{"compound": "adsorbate-free rutile SnO₂(110)", "system": "etch step *OH + *OH → *O + H2O(g) (H2O forming from OH and a neighbouring OH; once the site has reacted with 2 HCl), computational cell spanning 1.29 nm² in the surface plane", "method": "rev-vdW-DF2//r²SCAN+rVV10", "remark": "not checked against measurements; sensitive to the slab's thickness; the initial surface may have a lower form", "reaction energy for infinitely separated products [eV]": 3.20, "energy change to the adsorbed products prior to desorption [eV]": 1.45}
{"compound": "reaction ScCp3* → Sc(cyclo[CCHCHCHCH])Cp2* + H* on Al/Sc-terminated Al3Sc(111) precovered with 3.4 C2H5 per nm²", "system": "2.03 nm² of surface per periodic cell", "method": "r²SCAN+rVV10//rev-vdW-DF2", "remark": "the same calculation in rev-vdW-DF2 missed its lab check on clean surfaces' barriers; the surface itself rearranges; the layer rearranges into a higher form than its reference, and a lower one may exist; any barrier to entering the layer is left out", "transition-state energy referenced to the vapour-phase reactant [eV]": 0.14}
{"compound": "rutile TiO2 with 2 Y for Ti and 2 F for O in 8 formula units", "system": "lowest arrangement found, stress-free, space group P1, the ideal rutile cell's axes a ≤ b", "method": "r²SCAN+rVV10", "remark": "this method missed its lab check; the rutile cell is partly reconstructed; undoped rutile TiO2 comes out much too soft", "ω_soft (E ∥ a) [1/cm]": 272, "ratio of the soft-mode dielectric strength to the ionic permittivity along a": 0.08, "proportion of the ionic dielectric response along b arising from the soft phonon": 0.29}
{"compound": "gas-phase silylation Rh(hfac)(CO)2 + SiHCl3 → Rh(SiCl3)(CO)2 + Hhfac", "system": "Hhfac: hexafluoroacetylacetone (enol), hfac: hexafluoroacetylacetonate", "method": "ωB97X-D3(BJ)", "remark": "an atom bridges the metal and another atom in the product", "length of the new hydrogen–oxygen bond in the second reaction product [Å]": 0.99, "H-O Mayer BO (bond formed, product 2)": 0.88}
{"compound": "non-crystalline Ga-Zn oxide of metal composition Ga:Zn = 2:1", "system": "O atom (bonded to 3 Ga and 1 Zn at 1.89 to 2.41 Å), sample 7, generated by quenching, no defect introduced", "method": "HSE06 on r²SCAN geometries", "remark": "such values missed their lab check; a learned potential made the glass", "¹⁷O NMR quadrupolar coupling parameter C_Q [MHz]": 3.57}
{"compound": "β-Si₃N₄(0001) (NH₂: 6.0 nm⁻², NH: 6.0 nm⁻²)", "system": "band of the antisymmetric N-H stretch of NH2 bonded to Hf (the higher in wavenumber of 2 such; one mode per cell) at the reacting site after the step N-H* + N-Hf(NH2)3* → (N)2Hf(NH2)2* + NH3 (earlier: HfCl4 binds at N-H and loses Cl as HCl, then NH3 replaces the grafted group's Cl with NH2, releasing HCl (three times)), cell covering 1.5 square nanometres", "method": "rev-vdW-DF2", "remark": "the product may have lower forms", "⟨d⟩ of the stretching bonds [Å]": 1.020}
{"compound": "monoclinic HfO2", "space_group": "P21/c", "system": "Nb on Hf's site next to S on O's site, charge -1, spin 1, on the O site with 3 Hf at a mean 2.08 Å, about C1 symmetry", "method": "PBEsol on HSE06 geometries", "net unpaired spin on all hafnium atoms combined [electrons]": 0.22, "net unpaired spin on all niobium atoms combined [electrons]": 1.26, "net unpaired spin on all oxygen atoms combined [electrons]": 0.46, "net unpaired spin on all sulfur atoms combined [electrons]": 0.06}
{"compound": "amorphous InGaZnO4 (cooled at 3 K/ps)", "system": "hydroxyl's O at interstitial H (charge +1)", "method": "r²SCAN ΔSCF", "remark": "a learned potential made the glass; some sites include a lasting rearrangement of the glass", "O 1s XPS BE shift variability between sites (1 SD, n = 33) [eV]": 0.30}
{"compound": "gaseous trichloro(methyl)silane (SiMeCl3)", "system": "Si atom (bonded to C and 3 Cl), isolated gas-phase molecule", "method": "all-electron r²SCAN ΔSCF on r²SCAN+rVV10 geometries", "silicon 2p3/2 core-electron binding energy shift (ΔCEBE) from Si bonded to 4 H in gaseous SiH₄ [eV]": 1.87}
{"compound": "SiH₃Cl* scission to SiH₃* + Cl* over Ni-terminated δ-phase Ni₂Si (100) (lattice axes b < a < c) carrying 2.9 preadsorbed CH₂CHCH₂ per nm²", "system": "1.05 nm² of surface per periodic cell", "method": "harmonic transition-state theory on rev-vdW-DF2", "remark": "this method missed its lab check on clean surfaces' barriers; the barrier may be too high, as the path starts above the reactants' lowest state; the layer rearranges into a higher form than its reference, and a lower one may exist; the barrier may be too low, as DFT didn't follow the whole path", "log10 of the probability of reaction per impinging gas molecule at 300 °C, provided the layer does not block it": -2.8}
{"compound": "a regular Si-O bond near the interface of amorphous HfO2 on amorphous SiO2", "system": "1.3 Å into the amorphous SiO2 from interface 1, total charge 0, reaction: among the atoms of Si-O + HCl, a step that breaks Cl-H and forms O-H and Si-Cl", "method": "HISS", "remark": "one path at one site in one model; not checked against measurements", "energy change of the reaction (products minus reactants) [eV]": 2.61}
{"compound": "Ruddlesden-Popper Sr4Hf3O10", "system": "(001) film at -2% biaxial strain, space group P21/c", "method": "DD-PBE0 on r²SCAN+rVV10 geometries", "remark": "not checked against measurements; the Ruddlesden-Popper cell can't hold tilts that may lower it", "theoretical energy band gap [eV]": 6.48}